We ran r2SCAN+rVV10 on the reaction O-[C3H9Si]* + TiCl4 → O-TiCl3* + [C3H9Si]Cl at a full inhibitor layer of (dimethylamino)trimethylsilane (bound by SiMe3(NMe2) + H* → SiC3H9* + C2H7N; 3.4 per nm²) on amorphous TiO2 with 4.1 OH per nm² (1.46 nm² cell) (remark: one patch of a glass that a learned potential made) and found that its d_TS(Si–Cl), reacting atoms is 2.39 Å, its d_TS(Ti–O), reacting atoms is 1.89 Å, its d_TS(Si–O), reacting atoms is 2.05 Å and its d_TS(Ti–Cl), reacting atoms is 2.45 Å.
We ran r2SCAN+rVV10 on the reaction O-[C3H9Si]* + MoCl5 → O-MoCl4* + [C3H9Si]Cl at a full inhibitor layer of (dimethylamino)trimethylsilane (bound by SiMe3(NMe2) + H* → SiC3H9* + C2H7N; 2.3 per nm²), less one molecule per cell, on hydroxylated rutile SnO2(110) (4.7 terminal and 4.7 bridging OH per nm²) (1.29 nm² cell) (remark: an unconfirmed saddle; sensitive to the slab's thickness) and found that its d_TS(Si–Cl), reacting atoms is 2.22 Å, its d_TS(Mo–O), reacting atoms is 2.72 Å, its d_TS(Si–O), reacting atoms is 1.97 Å and its d_TS(Mo–Cl), reacting atoms is 2.46 Å.
We ran r2SCAN+rVV10 on the reaction O-[C10H23Si]* + MoCl5 → O-MoCl4* + [C10H23Si]Cl at a full inhibitor layer of (dimethylamino)dimethyl(octyl)silane (bound by SiMe2(nOct)(NMe2) + H* → SiC10H23* + C2H7N; 2.8 per nm²), less one molecule per cell, on a-SiO2 (4.1 OH/nm²) (1.45 nm² cell) (remark: one patch of a glass that a learned potential made; the reference layer relaxed to a lower form; the slab has a lower form) and found that its d_TS(Si–Cl), reacting atoms is 2.64 Å, its d_TS(Mo–O), reacting atoms is 2.29 Å, its d_TS(Si–O), reacting atoms is 1.97 Å and its d_TS(Mo–Cl), reacting atoms is 2.35 Å.